Calculated properties

Ca2Pd4Ga3 (space group Cmce) by r2SCAN -> magnetization M 0.00 μB per atom
Hf3SnO8 (space group I-42m) by r2SCAN -> magnetization M 0.00 μB per atom
Ba2LaCu2CoO7 (space group Pmmm) by r2SCAN -> magnetization M 0.00 μB per atom
TmCl2F (space group Immm) by r2SCAN+rVV10 (remark: 4f moments left out) -> magnetization M 0.00 μB per atom